First-principles data

## hydrogen-terminated germanium (111) with one Ge-H bond per top-layer atom, etch step (*Ge)GeF3 + HF(g) → *GeH + GeF4(g) (HF breaking the last Ge-Ge back bond), 1.25 nm² cell
r²SCAN+rVV10 results
Ge-F distance at the transition state (a bond that the reaction forms): 1.93 Å
Ge-H distance at the transition state (a bond that the reaction forms): 1.78 Å
F-H distance at the transition state (a bond that the reaction breaks): 1.36 Å
Ge-Ge distance at the transition state (a bond that the reaction breaks): 2.73 Å
lower bound on the transition state's imaginary frequency: 903 cm-1